First-principles data

compound & space group & case & method & remark & result \\
\hline
InGaZnO4 (IGZO) & P2/m, monoclinic & aluminum dopant on a gallium site next to fluorine in an interstitial position, Ga and Zn ordered in rows, charge 0, spin 1/2, about C1 symmetry, nucleus: In with 6 O at 2.14 to 2.25 Å, 4.94 Å from the atom with the most spin & DD-PBE0 on HSE06 geometries & - & spin density integrated over the atom's Voronoi cell 0.000 electrons \\
amorphous SiO2 with 4.1 OH per nm² & - & reaction MoF6 → MoF5* + F* at a full inhibitor layer of trimethoxy(propyl)silane (bound by Si(nPr)(OMe)3 + H* → SiC5H13O2* + CH4O; 2.8 per nm²), less one molecule per cell,, 1.45 nm² cell, gas at 10 Pa & transition-state theory on optB88-vdW//r2SCAN+rVV10 & not checked against measurements; an unconfirmed saddle; one patch of a glass that a learned potential made; the slab has a lower form; with estimated vibrations & Arrhenius activation energy for reaction from the adsorbed state (400 °C) 0.79 eV; log10 of the forward rate constant from the adsorbed state (s⁻¹) at 400 °C 5.2; log10 of the gross forward rate per site in s⁻¹ at 400 °C, not corrected for the reverse reaction -1.9 \\
diamond (carbon) & - & tin substitutional next to the vacancy, charge -2, atom: C with 3 C at 1.51 Å and 1 Sn at 2.09 Å, 2.1 Å from the defect & PBEsol ΔSCF on r2SCAN geometries & such values missed their lab check & C 1s BE shift vs. pristine crystal -3.66 eV \\
monoclinic hafnium oxide & P2_1/c, monoclinic & silicon dopant on a hafnium site next to a tin dopant on a hafnium site, charge 0 & r2SCAN & such values missed their lab check, which had only other elements & Hf 4f XPS binding energy shift from the pristine host (initial-state approximation, one atom 3.1 Å away from the defect center) 0.18 eV; Hf 4f XPS binding energy shift from the pristine host (initial-state approximation, one atom 4.1 Å away from the defect center) -0.04 eV; Hf 4f XPS binding energy shift from the pristine host (initial-state approximation, one atom 5.2 Å away from the defect center) 0.42 eV \\